Simulation summary

[transition-state theory on rev-vdW-DF2//r²SCAN+rVV10] amorphous SiO2 with 4.1 OH per nm², bis(cyclopentadienyl)cobalt adsorbed on a full inhibitor layer of bis(dimethylamino)dimethylsilane (bound by SiMe2(NMe2)2 + H* → SiC4H12N* + C2H7N; 2.1 per nm²), less one molecule per cell,, 1.45 nm² cell (remark: not checked against measurements; one patch of a glass that a learned potential made; the reference layer relaxed to a lower form; the slab has a lower form; with estimated vibrations): molecular desorption activation energy from the local Arrhenius slope at 250 °C = 0.50 eV, log10 of the rate constant for non-dissociative desorption in s⁻¹ at 150 °C = 10.2, log10 of the rate constant for non-dissociative desorption in s⁻¹ at 250 °C = 11.3, log10 of the rate constant for non-dissociative desorption in s⁻¹ at 350 °C = 12.1
[transition-state theory on optB88-vdW//r²SCAN+rVV10] pristine Ru(0001), HfCl4 adsorbed on a full inhibitor layer of thiophene (bound by thiophene → C4H4S*; 2.5 per nm²), 1.57 nm² supercell (remark: not checked against measurements; with estimated vibrations): molecular desorption activation energy from the local Arrhenius slope at 250 °C = 0.94 eV, log10 of the rate constant for non-dissociative desorption in s⁻¹ at 150 °C = 6.4, log10 of the rate constant for non-dissociative desorption in s⁻¹ at 250 °C = 8.5, log10 of the rate constant for non-dissociative desorption in s⁻¹ at 350 °C = 10.0
[transition-state theory on HSE06-D3(BJ)//r²SCAN+rVV10] amorphous Si3N4 with 4.3×10¹⁴ cm⁻² NH2 and 4.3×10¹⁴ cm⁻² NH, (2,4-dimethylpentadienyl)(ethylcyclopentadienyl)ruthenium adsorbed on a full inhibitor layer of butanal (bound by butanal → C4H8O*; 0.9 per nm²), 1.16 nm² supercell (remark: not checked against measurements; crowded by its periodic images; one patch of a glass that a learned potential made; the slab has a lower form; with estimated vibrations): molecular desorption activation energy from the local Arrhenius slope at 250 °C = 1.05 eV, log10 of the rate constant for non-dissociative desorption in s⁻¹ at 150 °C = 6.3, log10 of the rate constant for non-dissociative desorption in s⁻¹ at 250 °C = 8.8, log10 of the rate constant for non-dissociative desorption in s⁻¹ at 350 °C = 10.4
[transition-state theory on r²SCAN+rVV10] pristine W(110), HfCl4 adsorbed on a full inhibitor layer of 1,2-ethanedithiol (bound by ethanedithiol → C2H4* + 2 S* + H2; 2.0 per nm²), less one molecule per cell,, 1.48 nm² supercell (remark: not checked against measurements; with estimated vibrations): molecular desorption activation energy from the local Arrhenius slope at 250 °C = 2.12 eV, log₁₀ of the Arrhenius prefactor for desorption of the intact molecule, in s⁻¹, at 250 °C = 18.3, log10 of the rate constant for non-dissociative desorption in s⁻¹ at 150 °C = -7.0, log10 of the rate constant for non-dissociative desorption in s⁻¹ at 250 °C = -2.1, log10 of the rate constant for non-dissociative desorption in s⁻¹ at 350 °C = 1.1